## WTaSe4, neutral W vacancy (VW) in a sheet, 36 atoms per supercell
DFT (PBE) results
height between the outermost atoms: 3.687 Å
mean outward shift of the defect site's first shell of neighbours: 0.011 Å
largest shift of a host atom: 0.243 Å

## Sb2Se3, As substituting for Se (site 2 of 3) in a sheet, 8.33% As
DFT (PBEsol) results
height between the outermost atoms: 6.035 Å
mean distance from the doped site to its 3 nearest neighbours: 2.705 Å
change in area per atom: -0.917 %

## Hf2Te3S3, neutral Hf vacancy (VHf) (site 1 of 2) in a sheet, 32 atoms per supercell
DFT (PBE) results
height between the outermost atoms: 7.076 Å
mean outward shift of the defect site's first shell of neighbours: 0.030 Å
largest shift of a host atom: 0.482 Å

## GeCr2SiSe6, neutral Cr vacancy (VCr) in a sheet, 30 atoms per supercell
DFT (PBE) results
height between the outermost atoms: 3.581 Å
mean outward shift of the defect site's first shell of neighbours: 0.232 Å
largest shift of a host atom: 0.249 Å